{"formula": "3R-molybdenum diselenide", "case": "+2.4% (0001) biaxial strain", "xc": "PBEsol on HSE06 bands+SOC", "remark": "doubtful: the differences between the cells may be largely numerical noise or rounding", "μ_p normal to the strained plane at 300 K [cm²/Vs]": 103.8}
{"formula": "W₂V₂CN₃", "sg": "Cmmm", "case": "in the Ti₂V₂CN₃ lattice", "xc": "LDA", "N(E) within ~0.2 eV of E_F [states/eV per atom]": 0.638}